r2SCAN+rVV10 run on wurtzite GaN co-doped with Ca (16.7% of cation sites) and Ti (16.7% of cation sites), (0001) thin film under +2% biaxial strain, one quasirandom Ga32Ca8Ti8N48 supercell finished: density = 4.942 g/cm³, effective polar phonon frequency (perpendicular to c) = 480 cm-1, effective polar phonon frequency (along c) = 437 cm-1
r2SCAN run on a-Ni60Nb40, without spin polarization (remark: not checked against measurements; a learned potential made the glass) finished: density = 8.90 g/cm³, density of states at the Fermi level = 0.90 states/(eV atom)
PBEsol run on Al3Ta (space group I4/mmm), randomly placed Ta atoms on Al sites, D022 structure, 6.2 per 100 lattice sites, or 8% of the Al sites finished: density = 7.83 g/cm³, volume change from the perfect crystal with as many sites (uncertain by 0.5 points or more) = 2.1 %
rev-vdW-DF2 run on solid Ru(C5Me5)(C6H9O) (C6H9O has SMILES C=C(C)C=C(C)[O-]), molecular crystal, P212121, Z = 4 (primitive cell) finished: density = 1.526 g/cm³, shortest lattice constant = 10.420 Å, middle lattice constant = 11.058 Å, longest lattice constant = 12.592 Å
PBEsol run on cobalt disilicide (space group Fm-3m), C randomly substituted for Si, 18% of Si sites, equivalent to 12.1 per 100 total lattice sites (remark: the lattice partly rebuilt itself on relaxing; not fully relaxed) finished: density = 5.23 g/cm³, volume change from the perfect crystal with as many sites (uncertain by 0.5 points or more) = -7.6 %
rev-vdW-DF2 run on solid Hf2(NMe2)8, molecular solid, space group: C2/c, formula units per primitive cell: 2 finished: density = 1.900 g/cm³, lattice constant along the unique axis = 8.397 Å, lowest optical phonon wavenumber at Γ = 19 cm-1
r2SCAN+rVV10 run on Pca21-phase ZrO2 doped with 6.25% Gd and 3.12% Ge (cation-site basis) and containing 1.56% compensating O vacancies (O-site basis), 0 GPa, Zr29Gd2GeO63 quasirandom supercell, single configuration finished: density = 6.117 g/cm³, effective polar phonon frequency = 282 cm-1
r2SCAN+rVV10 run on HfO2, tetragonal, S.G. P42/nmc, 6.25% of cation sites occupied by Si, lattice-matched to the polar phase's (111) plane under 0% biaxial strain, own minimum-energy orientation, cation disorder from a single Hf30Si2O64 SQS (remark: the tetragonal cell is distorted, and is tetragonal only on average) finished: density = 10.034 g/cm³, effective polar phonon frequency = 125 cm-1
r2SCAN+rVV10 run on wurtzite AlN co-doped with Sr (12.5% of cation sites) and Ti (12.5% of cation sites), 0 GPa, Al36Sr6Ti6N48 quasirandom supercell, single configuration finished: density = 3.656 g/cm³, effective polar phonon frequency (perpendicular to c) = 564 cm-1, effective polar phonon frequency (along c) = 521 cm-1
rev-vdW-DF2 run on solid Zn(C8H16NS2)2 (C8H16NS2 has SMILES CCCN(C(=S)[S-])C(C)CC), ordered model of a disordered molecular solid, P21/c symmetry, primitive-cell Z = 4 finished: density = 1.392 g/cm³, lattice constant along the unique axis = 11.843 Å, lowest optical phonon wavenumber at Γ = 26 cm-1
PBEsol run on Al6Re (space group Cmcm), random vacancies on the Al sublattice, 7% of Al sites, equivalent to 6.1 per 100 total lattice sites (remark: the perfect host distorts too; many defects may have changed form on relaxing; not fully relaxed) finished: density = 5.06 g/cm³, volume change from the perfect crystal with as many sites (uncertain by 0.5 points or more) = -1.7 %
rev-vdW-DF2 run on solid Co(tBu-dad)2, molecular crystal, P212121, Z = 4 (primitive cell) finished: density = 1.200 g/cm³, shortest lattice constant = 9.144 Å, middle lattice constant = 13.395 Å, longest lattice constant = 17.865 Å
r2SCAN+rVV10 run on t-phase (P42/nmc) ZrO2 with 12.5% Si substitution on the cation sublattice in a clustered, adjacent-site configuration, fully relaxed Zr28Si4O64 supercell (remark: the tetragonal cell is distorted, and is tetragonal only on average) finished: density = 5.803 g/cm³, effective polar phonon frequency = 256 cm-1
r2SCAN+rVV10 run on monoclinic (P21/c) Hf0.5Zr0.5O2 with Mg on 3.12% of the cation sites and compensating vacancies on 1.56% of the O sites, clamped to the polar phase's (001) plane at +2% biaxial strain, in its own lowest orientation, one quasi-random Zr16Hf15MgO63 cell finished: density = 7.714 g/cm³, effective polar phonon frequency = 347 cm-1
r2SCAN+rVV10 run on wurtzite Al0.67Sc0.33N containing 16.7 at.% boron relative to total cations, 0 GPa, Al24Sc16B8N48 quasirandom supercell, single configuration finished: density = 3.386 g/cm³, effective polar phonon frequency (perpendicular to c) = 582 cm-1, effective polar phonon frequency (along c) = 434 cm-1
rev-vdW-DF2 run on solid Y2(C2H12B2N)6 (C2H12B2N has SMILES [BH3-][N+]([BH3-])(C)C), molecular crystal, space group Pna21, 4 formula units per primitive cell finished: density = 1.118 g/cm³, shortest lattice constant = 9.265 Å, middle lattice constant = 13.873 Å, longest lattice constant = 28.114 Å